r²SCAN+rVV10 gives Ba4Pt3Ge12Si4P4 [P-43n] a net magnetic moment of 0.0 μB per atom.

HSEsol gives KAgTa2Si4O14 [Pc] a net magnetic moment of 0.0 μB per atom.

DFT (r2SCAN) gives NaBa3O2 [Pmmn] (remark: the magnetic order is undecided) a net magnetic moment of 0.1 μB per atom.

DFT (r2SCAN) predicts that DyCu2Ga3 [P6/mmm] (remark: 4f moments left out) has a net magnetic moment of 0.0 μB per atom.